Calculated properties

monoclinic Al3Ga (space group #11), (1 0 0)-oriented surface, 6.6 Å film
functional: PBE
mean nearest-neighbor separation: 2.835 Å
distance between the top and bottom atomic planes of the slab: 5.820 Å
shortest interatomic contact: 2.818 Å

trigonal MoSi3C4 (space group #156), (11-20)-oriented surface, 4.7 Å film
functional: PBE
mean nearest-neighbor separation: 1.843 Å
distance between the top and bottom atomic planes of the slab: 3.316 Å
shortest interatomic contact: 1.774 Å

tetragonal AgPd3 (space group #139), (1 0 0)-oriented surface, 3.9 Å film
functional: PBEsol
mean nearest-neighbor separation: 2.679 Å
distance between the top and bottom atomic planes of the slab: 2.506 Å
shortest interatomic contact: 2.647 Å

CdI2-type SnSe2, ultrathin sheet, 1 layer
functional: PBE+D3(BJ)
mean nearest-neighbor separation: 2.728 Å
distance between the outermost atomic planes: 3.206 Å
lattice parameter along the a axis: 3.824 Å